Computed values

crystal  space group  system  method  remark  result
interstitial H in amorphous In-Si-O with an In/Si atomic ratio of 5/1  -  Fermi level at the conduction band minimum, against ½H2  HISS  a learned potential made the glass; not checked against measurements  formation energy standard deviation among defect sites, charge +1 0.34 eV; std. dev. of ΔEf among defect sites (charge state -1, only hydride sites kept at -1) 0.26 eV
gaseous Y(iPr)Cl2  -  name: dichloro(isopropyl)yttrium  ωB97M-V//ωB97X-D3(BJ)  -  carbon 2p content of the orbital vacated by vertical electron removal 64 %; hydrogen 1s content of the orbital vacated by vertical electron removal 13 %; yttrium 4d content of the orbital vacated by vertical electron removal 11 %; contribution from outside the free atoms' occupied shells to the orbital emptied by vertical ionisation 5 %; root-mean-square orbital radius r_rms of the electron removed by vertical ionization 1.6 Å
amorphous phase of HfSiO₄  -  reaction Hf-O + H2S → Hf-SH + H-O of one molecule with one Hf-O bond, at one 1.97 Å bond picked for a low product, with the attacked Hf bonded to 6 O, and the leaving O to 2 Hf at an angle of 107° to the bond  transition-state theory on r2SCAN+rVV10  not checked against measurements; a learned potential made the glass; other bonds change too; may be several orders of magnitude too high; the search is unsure in glasses with a metal; includes the molecule's move from another atom, where it may react more easily; the attacked bond doesn't fully break; no tunnelling or back reaction  log₁₀ of the elementary-step rate constant in s⁻¹ once the molecule has reached the bond, at 25 °C -1.5
a-SiO₂ (4.1 OH/nm²)  -  band of the torsion of OH bonded to Si (mixed with the motion of the slab's own bonds; the lower in wavenumber of 2 such; one mode per cell) at the reacting site after the step O-H* + SiMe3(NC4H8) → O-SiMe2(NC4H8)* + CH4, 1.5 nm² cell  rev-vdW-DF2  such values missed their lab check in r2SCAN+rVV10; one small patch, and a learned potential made the glass; the product may have lower forms; less sure, as it couples to atoms that were held  wave number (harmonic) 795 cm^-1
MoOF₄(ads) on Zn-precovered Mo(110) with an Zn areal density of 14.3 × 10^14 cm⁻²  -  1.12 nm² cell  optB88-vdW//rev-vdW-DF2  the same calculation in rev-vdW-DF2 missed its lab check on clean surfaces; it may split as it lands; it binds differently on the clean surface  adsorption energy relative to that on the clean surface (positive = destabilized) 2.30 eV
amorphous Ga-Zn oxide (Ga:Zn = 5:1)  -  O atom (bonded to 2 Ga and 1 Zn; 2.53 Å from the defect) at interstitial H (charge +1; as a hydroxyl; nearest metals Ga at 2.3 Å, Zn at 2.3 Å, Ga at 2.6 Å, Ga at 2.7 Å and Ga at 2.8 Å)  r²SCAN  such values missed their lab check; a learned potential made the glass; includes a lasting rearrangement of the glass  ¹⁷O C_Q 5.81 MHz; quadrupolar asymmetry parameter ηQ 0.23
baddeleyite (ZrO₂)  -  K_Zr defect  DD-RSH-CAM  -  (+/0) CTL above the VBM 1.89 eV; (+/0) CTL below the CBM 4.43 eV
aqueous WO₂(OH)-OWO₂OH + HF₂⁻ reaction (W–O cleavage, WO₃ cluster model)  -  3 further explicit waters, etchant at 1 mol/L, a path on which the metal first binds the new group  LC-ωPBE-D3(BJ)/SMD//B3LYP-D4  this method missed its lab check; the metal has fewer neighbors than in many solids, so may react far more easily than its film; the metal may hold too few waters; ωB97M-V's barriers on metals are below measured ones; forms with a further bridge, which can be much lower, were left out  largest free energy barrier at 25 °C measured from the reactants or any preceding minimum 53.5 kJ mol⁻¹; decadic logarithm of the Eyring–Polanyi rate per bond in s⁻¹ at 25 °C with etchant at 1 mol dm⁻³ 3.4
SiBCN (amorphous, 8 at% H, model formula Si₂₈B₂₄N₅₄C₈H₁₀)  -  reaction B-C + CH3OH → B-OCH3 + H-C of one molecule with one B-C bond, at one 1.6 Å bond picked as typical, with the attacked B bonded to 2 N and 1 C, and the leaving C to 2 B and 2 Si at angles of 92°, 118° and 121° to the bond  r2SCAN+rVV10  barely checked against measurements; the glass is a bond-switching model; other bonds change too; this glass's gap and easiest reactions may be those of defects; probably about 0.2 eV too low, to judge by coupled cluster on molecules; includes the molecule's move from another atom, where it may react more easily  activation energy relative to the molecule's lowest-energy state next to the bond 3.41 eV
gas-phase dissociative ionization e⁻ + SiF3(NHtBu) → SiF2(NHtBu) + F⁺ + 2 e⁻  -  -  CCSD(T)//ωB97X-D3(BJ)  not checked against measurements  thermochemical threshold Eth(0 K) 24.42 eV
beta-Ga2O3  C2/m  In on Ga's site next to a vacancy of Ga, charge -2, spin 1/2, on the Ga site with 4 O at a mean 1.84 Å and the Ga site with 6 O at a mean 2.00 Å, about Cs symmetry, nucleus: O with 2 Ga at 1.97 to 1.98 Å, with the most spin  r2SCAN on HSE06 geometries  -  quadrupolar coupling constant χ of oxygen-17 -13.8 MHz; net spin within the atom's Voronoi cell 0.886 electrons
IrSi  Pnma, No. 62  Sn_Ir defect, rich limits set by the pure elements or spontaneous vacancies, ignoring other compounds  RPBE on r2SCAN geometries  not checked against measurements  dissolution energy of Sn from bulk Sn (Ir-rich) 2.12 eV; dissolution energy of Sn from bulk Sn (Si-rich) 0.79 eV
MoSi₂  I4/mmm, No. 139  interstitial boron (Bᵢ) diffusion  RPBE on rescaled r2SCAN geometries  not checked against measurements  activation barrier for 3D migration neglecting zero-point vibrational energy 2.51 eV; 3D diffusion barrier with r2SCAN zero-point correction 2.46 eV
the gas-phase ligand exchange Ir(acac)(cod) + TiCl4 → Ir(cod)Cl + Ti(acac)Cl3  -  acac: acetylacetonate, cod: 1,5-cyclooctadiene  ωB97X-D3(BJ)  -  R_Ir–O (reacting bond in reactant 1) 2.06 Å; Mayer bond order (MBO) of the reactive Ir–O bond in the first reactant 0.87; Hirshfeld atomic charge on iridium in reactant 1 0.20 e; separation between the Ti and Cl atoms of the second reactant's reacting bond 2.16 Å; Mayer bond order (MBO) of the reactive Ti–Cl bond in the second reactant 1.20; Hirshfeld (stockholder) charge of titanium in the second reactant 0.42 e
Ni₃Si  Pm3̄m, No. 221  Osᵢ defect  PBEsol on r2SCAN geometries  not checked against measurements; it pushes an atom of Ni off its site  E_sol(Os) vs. bulk Os 4.91 eV
gaseous HfCp2(OH)2  -  name: bis(cyclopentadienyl)dihydroxohafnium  binary-encounter-Bethe (BEB) theory on G0W0 levels//ωB97X-D3(BJ)  not checked against measurements  electron-impact total ionization cross section (TICS) at 10 eV 0.722 Å²; electron-impact total ionization cross section (TICS) at 12 eV 2.34 Å²; electron-impact total ionization cross section (TICS) at 15 eV 5.87 Å²; electron-impact total ionization cross section (TICS) at 20 eV 12.8 Å²; electron-impact total ionization cross section (TICS) at 30 eV 22.7 Å²; electron-impact total ionization cross section (TICS) at 50 eV 30.9 Å²
bare silicon (111) in the adatom and rest-atom (2×2) reconstruction  -  Si atom (bonded to 3 C and N) of intact adsorbed SiMe3(NMe2), coverage 0.65 per nm²  r2SCAN ΔSCF on r2SCAN+rVV10 geometries  not checked against measurements; the real surface's full reconstruction is left out  Si 2p3/2 binding energy minus that of Si coordinated by one N and 3 C in gas-phase N-(trimethylsilyl)dimethylamine 0.99 eV; initial-state effect on the silicon 2p3/2 binding-energy shift with respect to Si bound to N and 3 C in gas-phase DMATMS 2.36 eV; final-state component of the Si 2p3/2 core-level shift (CLS) vs. Si bonded to N and 3 C in gas-phase Me3SiNMe2 -1.37 eV
β-Si₃N₄  -  Si_N–Si_N center, in its lowest form at each charge  HSE  the pair may not be bound; not checked against measurements  CTL (+2/0) referenced to the valence band edge, cell volume changed hydrostatically by -1.5% 1.195 eV; CTL (+2/0) referenced to the valence band edge, cell volume changed hydrostatically by +1.5% 1.202 eV; ε(+2/0) − E_VBM at -2% biaxial (001) strain 1.043 eV; ε(+2/0) − E_VBM at +2% biaxial (001) strain 1.366 eV; (+2/0) charge transition level above the VBM at -1% strain under uniaxial stress along [100], most favorable defect orientation 1.175 eV; (+2/0) charge transition level above the VBM at +1% strain under uniaxial stress along [100], most favorable defect orientation 1.222 eV
a shorted capacitor of polar (Pca21) HfO2 (111) between Ru(0001) electrodes  -  8 cation planes thick, hcp Ru strained to fit the film, abrupt single-domain model, polarization counted from cubic fluorite  RPBE on r2SCAN+rVV10 geometries  the same calculation in r2SCAN+rVV10 missed its lab check; includes any change in the interface's bonding  electron barrier with polarization pointing away from the electrode minus that with it pointing toward the electrode -0.22 eV
hydroxylated bixbyite Y2O3(111), with 3.1 bridging OH per nm², after replacing 0.5 OH per nm² by Br  -  1.94 nm² cell  r2SCAN+rVV10  -  average Bader charge, before surface modification, on surface Y atoms that receive 1 added Br 2.23 e; ⟨q_Bader⟩ after modification, surface Y coordinated by 1 added Br 2.20 e; mean Y–O back-bond length before modification, for back bonds that stay intact, surface Y bonded to 1 of the added Br 2.276 Å; post-modification average Y–O back-bond distance (unbroken bonds) at surface Y sites with 1 added Br 2.264 Å
the gas-phase dissociative ionization e⁻ + Co(vtms)(CO)2(NO) → Co(CO)2(NO)⁺ + SiMe3(vinyl) + 2 e⁻  -  vtms: vinyltrimethylsilane  B2GP-PLYP-D3(BJ)//ωB97X-D3(BJ)  not checked against measurements  thermochemical threshold Eth(0 K) 8.67 eV
single adatom of Mn at a step of type A (square microfacet) on Re(0001)  -  -  GGA-PBEsol  the same calculation in r2SCAN+rVV10 missed its lab check on barriers; functionals disagree on its spin  migration barrier on the upper terrace, by hopping 0.032 eV; activation energy for adatom hopping along the foot of the step 0.591 eV; step-descent barrier by hopping, from the upper step edge 0.406 eV; ES barrier for descent by hopping, E_saddle(step) − E_saddle(terrace) 0.474 eV; step-descent barrier by exchange, from the upper step edge 0.585 eV; excess energy of the exchange-descent transition state over the terrace-diffusion transition state 0.653 eV
bare tetragonal SrTiO3(001), TiO2-ended  -  ordered monolayer of the amine C12H27N (R-NH2 → RNH2*, R = dodecyl), 3.3 molecules per nm², 1 per cell  rev-vdW-DF2  this kind of calculation missed its lab check; such tilts were far too large  chain tilt θt away from the perpendicular to the surface 55 degrees
rutile SnO2  P42/mnm  Ir on Sn's site, charge +2, spin 1/2, about D2h symmetry, nucleus: O with 1 Ir at 1.95 Å and 2 Sn at 2.11 to 2.16 Å, 1.95 Å from the atom with the most spin, mean of 4 alike  HSE  -  ¹⁷O principal hyperfine coupling constant (smallest in magnitude) 7.11 MHz; ¹⁷O principal hyperfine coupling constant (middle by magnitude) 8.27 MHz; ¹⁷O principal hyperfine coupling constant (largest in magnitude) -48.5 MHz; core spin-polarisation contribution to A_iso(¹⁷O) 15.4 MHz
interstitial O₂ in amorphous In-Zn-O (In:Zn = 1:1)  -  at a site beside a void where it rests at charge 0 as a triplet O2 molecule, with O bonded to Zn at 2.30 Å, In at 2.46 Å, and O bonded to Zn at 2.47 Å  HSE06 (relaxed in HSE06)  a learned potential made the glass; not checked against measurements, and a related check on crystals missed; one site in one model; includes a lasting rearrangement of the glass  (-/2-) CTL below the CBM 0.84 eV
cobalt diffusion along the CSL heterointerface of Cu(111) and N-terminated TaN(0001) in the WC structure  -  matched at 4:3 surface cells, rotated by 30°, TaN strained by -0.6% and -0.6%  RPBE  the same calculation in r2SCAN missed its lab check; an idealized interface  Em(Co_Cu–V_Cu) along [1̄01] 0.67 eV; Em(Co_Cu–V_Cu) along [12̄1] 0.67 eV
gas-phase dissociative ionization e⁻ + Cr(CO)5(NCMe) → Cr(CO)4(NCMe)⁺ + CO + 2 e⁻  -  NCMe: acetonitrile  B2GP-PLYP-D3(BJ)//ωB97X-D3(BJ)  not checked against measurements; the double hybrid and the other functionals disagree; a ground state's spin is unsure; spin-contaminated  thermochemical threshold Eth(0 K) 9.90 eV
SiO₂ film on (11̄00)-oriented 4H-SiC  -  C atom (bonded to 1 C at 1.29 Å and 2 Si at 1.84 to 1.86 Å; bonded to the added C; 0.7 Å into the amorphous SiO2 from the interface) at interstitial C (charge +2; 1.6 Å into the amorphous SiO2 from the interface) in a stack  r2SCAN ΔSCF on HSE06 geometries  atoms' shifts narrowly missed their lab check; one small model of the interface; includes a wider rearrangement of the stack; atoms move off their sites; includes this model's interface dipole  shift in the carbon 1s core-electron binding energy from its mean inside the pristine 4H-SiC 1.66 eV
zinc-blende GaP  F-43m  Mg on Ga's site next to S on P's site, charge 0, atom: P with 3 Ga at 2.32 to 2.34 Å and 1 Mg at 2.45 Å, 2.5 Å from the defect  r²SCAN  -  P Bader charge q (ground state) -1.05 e; defect-induced change in the Bader charge on phosphorus -0.25 e
near-interfacial O_i defect in an a-HfO₂/a-In₂O₃ stack  -  6.9 Å into the amorphous In2O3 from interface 1, bonded to 2 O at charge +2, bonded to 4 In at charge -2  TASK  one site in one model; its depth differs with its charge; the same calculation in HSE06 missed its lab check  effective Hubbard correlation energy U of the defect at charge +1 0.46 eV; effective Hubbard correlation energy U of the defect at charge 0 0.14 eV; effective Hubbard correlation energy U of the defect at charge -1 -0.54 eV
hydroxylated α-Al₂O₃(0001), with 15.3 bridging OH per nm²  -  reaction O-H* + AlMe2Cl → O-AlMe2* + HCl (first ligand exchange), 1.37 nm² cell  r2SCAN+rVV10  -  change in slab dipole per cell along the outward normal from before to after the step, once any volatile product has left -0.74 e Å
an O vacancy near the interface of Al2O3 on Al0.25Ga0.75N(0001)  -  1.1 Å into the amorphous Al2O3 from interface 1, the Ga face, (0001), of Al0.25Ga0.75N against Al2O3, total charge +2, reaction: H in the O vacancy + H on a nearby anion → the vacancy + H2  HSE06 + transition-state theory with a kT/h prefactor  one path at one site in one model; the reactants have a lower arrangement; not checked against measurements  log10(k_forward [s⁻¹]), ZPE included, at 125 °C 7.6; log10(k_forward [s⁻¹]), ZPE included, at 400 °C 10.0